Computed values

BLYP predicts that InGaAlBAs2N2 (P1) (remark: doubtful: it includes the strain energy of another functional's geometry) has a mixing enthalpy with respect to I-4 InGaAlBAs4 and I-4 InGaAlBN4 of 130.4 meV/atom.